Simulation summary

GGA-PBEsol predicts that TiBaP2O8 (#164) has a volume per atom of 14.0 Å3/atom.